Computed values

a C dangling bond (backed by three Si) with added NH2 near the interface of SiO2 on the polar faces of 4H-SiC, 1.0 Å into the 4H-SiC from interface 2, the C face, (000-1), of 4H-SiC against SiO2
functional: r²SCAN
remark: one site in one model; the site was built around H, so may be tight; a lower structure may be missing; its depth differs with its charge; not checked against measurements
passivation reaction energy (negative if exothermic) exchanging atoms with N2 molecules and H2 molecules (Fermi level at mid-gap of 4H-SiC): -0.83 eV
reaction energy for defect + NH<sub>3</sub> → passivated defect + 1/2 H<sub>2</sub> (negative if exothermic), Fermi level at midgap of 4H-SiC: 0.16 eV

a Ge dangling bond (backed by two Ge and one O) with added NH2 near the interface of GeO2 on Ge(001), 0.8 Å into the Ge from interface 1
functional: r²SCAN
remark: one site in one model; the site was built around H, so may be tight; a lower structure may be missing; the passivant also bonds to other atoms; its depth differs with its charge; not checked against measurements
passivation reaction energy (negative if exothermic) exchanging atoms with N<sub>2</sub> molecules and H<sub>2</sub> molecules at a Fermi level at mid-gap of Ge: -1.81 eV
ΔE<sub>rxn</sub> for passivation (NH<sub>3</sub> in, 1/2 H<sub>2</sub> out, E<sub>F</sub> at Ge midgap, neg. = exothermic): -0.82 eV